DFT results

InGa4Al [C2/m] by r2SCAN (remark: elastically unstable) → crystallographic density D_x 5.86 g/cm3
Ba₂AuF₆ [Cmce] by r2SCAN → crystallographic density D_x 6.38 g/cm3
ZrSiAs [Pnma] by r2SCAN (remark: elastically unstable) → crystallographic density D_x 5.92 g/cm3
BiIrO4 [P21/c] by r2SCAN → crystallographic density D_x 10.2 g/cm3
silver aluminum oxide [R3m] by r2SCAN → crystallographic density D_x 6.46 g/cm3
Ti3AgN [Pm-3m] by r2SCAN → crystallographic density D_x 6.24 g/cm3
Ba3CaRuO6 [R-3c] by r2SCAN → crystallographic density D_x 6.05 g/cm3
Ba2Ti2F11 [P3221] by r2SCAN+U → crystallographic density D_x 4.36 g/cm3
UCu5 [F-43m] by r2SCAN → crystallographic density D_x 10.7 g/cm3 [measured: density 10.6 g/cm³]
Ce₃In [Pm-3m] by r2SCAN → crystallographic density D_x 7.57 g/cm3
Ir₂CoGa [Fm-3m] by r2SCAN → crystallographic density D_x 16 g/cm3
Yb(H₂PO₂)₃ [C2/m] by r2SCAN+rVV10 → crystallographic density D_x 3.15 g/cm3
Ce₂PdIn₈ [P4/mmm] by r2SCAN → crystallographic density D_x 7.95 g/cm3
AgCd₃Zr₃F₂₀ [P6₃/m] by r2SCAN → crystallographic density D_x 4.49 g/cm3
La₇Ir₂Te₂ [Imm2] by r2SCAN → crystallographic density D_x 7.69 g/cm3
Ag2CoF6 [P42/mnm] by r2SCAN+U → crystallographic density D_x 5.16 g/cm3